First-principles data

With Boltzmann transport at a constant relaxation time (r2SCAN's bands fitted to HSE06's, with spin-orbit coupling), we obtain for cubic Sr2TiGeO6 (space group Fm-3m, No. 225) (temperature: 600, bands: hse06, doping: 21) a CRTA Seebeck coefficient α at an n-type doping level of 10²¹ cm⁻³ and 600 K of -224 μV/K, an inertial (conductivity) effective mass at 10²¹ electrons/cm³ and 600 K of 2.52 m₀, an electron complexity factor at 600 K and n = 10²¹ cm⁻³ of 3.6, an n-type PF_max (600 K, τ = 10 fs) of 56.3 μW/(cm K²), a peak thermoelectric power factor (PF) for electrons along the most favorable axis at 600 K with a constant relaxation time of 10 fs of 56.3 μW/(cm K²) and an n-type power factor anisotropy at 600 K (best-axis peak over worst-axis value at the same doping) of 1.0.